First-principles data

crystal  symmetry  case  functional  result
SnH3BCl5NSi  P2_1/m, #11  -  r2SCAN+D3(BJ)  mean distance from the Sn site to its 3 nearest neighbours 1.690 Å
BaPAs  P21/m  -  HSE06 hybrid DFT  theoretical band gap 0.00 eV
Zr3Ga3Al2  Pmmm, #47  -  DFT (PBEsol)  elastic Debye temperature 413.1 K
CaSn2S3  P-3m1, #164  at 1.5 gigapascals  HSE06 hybrid DFT  theoretical smallest direct gap 0.825 eV; median energy of the optical transitions 4.235 eV